First-principles data

Crystal & System & Method & Remark & Result \\
\hline
α-cristobalite SiO2(101) slab with 4.9 single Si–OH groups per square nanometer of surface & reaction O-ZnMe* + NH3 → O-Zn(NH2)* + CH4 (co-reactant's ligand exchange; following O-H* + ZnMe2 → O-ZnMe* + CH4; the grafted Zn is bonded to one O of the surface), simulation box cross-sectional area: 1.63 nm2 & transition-state theory on HSE06-D3(BJ)//r2SCAN+rVV10 with a CCSD(T) cluster correction & r2SCAN+rVV10 missed its lab check on barriers & log10(k_f/s⁻¹) at 400 °C starting from the adsorbed pre-reaction complex 4.3 \\
monoclinic HfO2(-111), starting from the bare surface, with 2 Cl put in place of O at 0.8 per nm² & recoil ejection of Hf from the surface, kick along the outward normal to Hf, 5 Hf-O and 2 Hf-Cl bonds to the surface, 1.77 Å below the highest atom, 1.31 nm² cell at 0 K, one trajectory at 25.53 eV recoil & r2SCAN molecular dynamics & - & net potential-energy increase ΔE_p after 107.06 fs 14.76 eV; net potential-energy increase ΔE_p after 143.96 fs 14.44 eV; net potential-energy increase ΔE_p after 184.58 fs 15.09 eV \\